DFT results

Formula, Space group, Case, Functional, Remark, Result
BiIn3S6, P21/m, -, PBEsol, -, direction-averaged hole mass m_h (harmonic mean) 2.369 mₑ
cubic Zn6SnO8, Fm-3m, -, PBEsol, -, direction-averaged hole mass m_h (harmonic mean) 0.813 mₑ; isotropic shear modulus μ (Hill approximation) 59.48 GPa; Hill Young's modulus E_H 157.9 GPa; elastic stiffness coefficient c11 208.5 GPa; elastic stiffness coefficient c12 124.4 GPa; elastic stiffness coefficient c44 75.03 GPa
tetragonal Ba4Bi2S, I4/mmm, -, r2SCAN+SOC, -, direction-averaged hole mass m_h (harmonic mean) 0.217 mₑ
orthorhombic SrCaGeS4, Fdd2, -, PBEsol, -, direction-averaged hole mass m_h (harmonic mean) 0.853 mₑ; mixing energy relative to Ca2GeS4 and Sr2GeS4 in the Fddd structure -1.239 meV atom⁻¹
monoclinic ordered Mg0.5Zn0.5S0.75Te0.25, Cm, -, r2SCAN+rVV10, doubtful, direction-averaged hole mass m_h (harmonic mean) 0.466 mₑ
rhombohedral RbTlI2, R3m, -, vdW-DF-cx, -, direction-averaged hole mass m_h (harmonic mean) 1.822 mₑ
rhombohedral KBiSTe, R3m, -, LDA, doubtful, direction-averaged hole mass m_h (harmonic mean) 2.115 mₑ
Ba2InGaO5, Cm, -, r2SCAN, -, direction-averaged hole mass m_h (harmonic mean) 3.283 mₑ; mixing energy relative to Ba2In2O5 and Ba2Ga2O5 in the C2/m structure 18.15 meV atom⁻¹
ZrS2, R-3m, "sheet, 4 layers", rVV10, -, direction-averaged hole mass m_h (harmonic mean) 1.538 mₑ
Ba2SnTe3, C2/c, -, r2SCAN, doubtful, direction-averaged hole mass m_h (harmonic mean) 1.270 mₑ
cubic CaTiIrGa, F-43m, -, r2SCAN, -, direction-averaged hole mass m_h (harmonic mean) 0.939 mₑ; isotropic shear modulus μ (Hill approximation) 49.99 GPa; Hill Young's modulus E_H 133.3 GPa; elastic stiffness coefficient c11 189.3 GPa; elastic stiffness coefficient c12 105.3 GPa; elastic stiffness coefficient c44 56.15 GPa
Ba3Sr2Nb4O15, P3m1, -, PBEsol, -, direction-averaged hole mass m_h (harmonic mean) 1.463 mₑ
tetragonal Na5HCl4, I4/mmm, -, TASK, -, direction-averaged hole mass m_h (harmonic mean) 3.753 mₑ
monoclinic Bi3AsTe3, P2_1/m, -, MVS, -, direction-averaged hole mass m_h (harmonic mean) 0.727 mₑ
tetragonal CaPbMo2O8, I-4, -, HSE06, -, direction-averaged hole mass m_h (harmonic mean) 1.837 mₑ; mixing energy relative to CaMoO4 and PbMoO4 in the I41/a structure 9.667 meV atom⁻¹
orthorhombic ordered Cs0.25Rb0.25Li0.5Br, Imm2, -, LDA, doubtful, direction-averaged hole mass m_h (harmonic mean) 0.999 mₑ
tetragonal Sr2Ca2Bi2S, I4/mmm, -, r2SCAN, -, direction-averaged hole mass m_h (harmonic mean) 0.281 mₑ
NaAgIn2Te4, I-42m, -, PBEsol, doubtful: the gap is so narrow that the bands may be inverted, direction-averaged hole mass m_h (harmonic mean) 0.141 mₑ
monoclinic Sr2Ag2ZrS5, C2/m, -, optB88-vdW, -, direction-averaged hole mass m_h (harmonic mean) 0.524 mₑ
monoclinic iridium(III) iodide, C2/m, -, rev-vdW-DF2, -, direction-averaged hole mass m_h (harmonic mean) 1.361 mₑ
hexagonal lead monoxide, P6_3mc, "2D sheet, layer count 2", r2SCAN+rVV10, -, direction-averaged hole mass m_h (harmonic mean) 2.872 mₑ
rhombohedral BaBi2O4, R-3m, -, r2SCAN+D3(BJ), -, direction-averaged hole mass m_h (harmonic mean) 1.268 mₑ
cubic NbGaF6, Fm-3m, -, v2-sregTM, -, direction-averaged hole mass m_h (harmonic mean) 0.970 mₑ
monoclinic ordered InTa0.5Nb0.5O4, P2, -, TM, doubtful, direction-averaged hole mass m_h (harmonic mean) 2.004 mₑ